DFT results

- MoW7N8 (molybdenum tungsten nitride) (Imm2, orthorhombic): PET-OMat-S (machine-learned potential) volume 10.3 Å³ per atom
- Fe3PtN (iron platinum nitride) (R-3m, rhombohedral), P-on-N substitution, site fraction 1/7: r2SCAN energy of substitution 2.06 eV
- In2Al2As3Sb (P3m1), S substituting for Sb, 1 in 4: r2SCAN unit-cell parameter a 4.216 angstrom, length of lattice vector c 13.98 angstrom, average distance from the impurity site to the 4 nearest atoms 2.582 angstrom, change in average atomic volume -1.232 %
- GaAl4As2Sb3 (Cm): HSE06 shortest interatomic distance 2.475 angstrom
- Cu2HfS3 (P21/m): HISS calculated E_gap 1.75 eV
- In3GaAl2P6 (indium gallium aluminum phosphide) (C222, orthorhombic): MS0 formation energy from the elements -0.45 eV atom⁻¹
- CdInAsS (11-20) surface (R3m, rhombohedral), thickness t = 6.3 Å: r2SCAN+SOC VBM depth below vacuum 5.58 eV
- BaAlAs2O8 (P-3m1, trigonal): r2SCAN C33 86.09 GPa, C44 21.57 GPa, Hill-averaged Poisson ratio 0.311, longitudinal wave velocity of the polycrystalline aggregate 5.369 km/s, transverse elastic wave velocity in the polycrystal 2.811 km/s, Debye temperature from elastic wave velocities 381.4 K
- La-Ag-Au-Ga compound La2AgAuGa4 (Amm2, orthorhombic): r2SCAN+SOC volume 21.1 Å³ per atom
- Ta-W compound Ta5W (Cmmm, orthorhombic): PBEsol volume 17.3 Å³ per atom
- CsZnInCl6 (P312): r2SCAN+SOC (remark: doubtful) harmonic mean of the directional hole effective masses 7.156 mₑ
- Cs2PdSb2 (cesium palladium antimonide) (Cmcm, orthorhombic), (010) slab, thickness t = 15.1 Å: HISS (remark: doubtful: it includes the strain energy of another functional's geometry) surface energy σ 0.15 J/m²
- Sc3Ni7P4 (scandium nickel phosphide) (C2/m, monoclinic), Mn-on-Ni substitution (site 2 of 4), site fraction 1/14: SevenNet-l3i5 (machine-learned potential) energy of substitution 0.39 eV
- ScGe3 (scandium germanide) (P6_3/mmc, hexagonal): PBEsol DOS near E_F (about ±0.4 eV) 0.469 states/eV per atom
- Ti-Pd-Ni-Al compound TiPdNiAl (F-43m, cubic), neutral Ti on the Ni site, 32-atom simulation cell: r2SCAN average outward breathing displacement of the defect's nearest neighbours 0.077 angstrom, max. displacement of host atoms 0.091 angstrom
- ZnTe (zinc telluride) (P6_422, hexagonal), (11-20) slab, thickness t = 7.1 Å: HISS electron affinity χ 3.87 eV [expt.: ZnTe (cubic, F-43m): electron affinity 3.53 eV (298 K)]
- Mg-La-Sn compound MgLa2Sn9 (P4/mmm, tetragonal): r2SCAN+SOC DOS near E_F (about ±0.4 eV) 0.470 states/eV per atom
- Al2B5N7 (Cm, monoclinic), neutral missing N atom (site 1 of 4), 70-atom simulation cell: r2SCAN+rVV10 total magnetic moment per cell 1 μ_B, maximum atom-resolved spin moment 0.124 μ_B
- Hf-Ag-Zn compound HfAgZn (P-62m, hexagonal), (10-10) slab, thickness t = 20.1 Å: PBEsol average nearest-neighbor distance 2.748 angstrom, extent of the slab's atomic coordinates along the surface normal 18.69 angstrom, shortest interatomic distance 2.639 angstrom
- Sr-Ag-Ga compound SrAg3Ga2 (C2/m, monoclinic): HSE12s calculated E_gap 0.00 eV
- TeO2 (Pmc2_1, orthorhombic): GW (G0W0 from r2SCAN) calculated E_gap 4.60 eV [expt.: TeO2 (amorphous): optical gap 3.37 eV]
- La-Zn-Ga compound La3Zn2Ga (P4/mmm, tetragonal), Ag-on-Zn substitution, site fraction 1/8: PBEsol energy of substitution 0.12 eV
- CsAuH3 (cesium gold hydride) (I4/mmm, tetragonal), (100) slab, thickness t = 9.3 Å: HSE06 VBM depth below vacuum 5.89 eV
- RbMnP (rubidium manganese phosphide) (P4/nmm, tetragonal), neutral missing P atom, 24-atom simulation cell: HSE06 (remark: doubtful: the result may owe much to the strain of another method's geometry) total magnetic moment per cell 29.11 μ_B, maximum atom-resolved spin moment 3.724 μ_B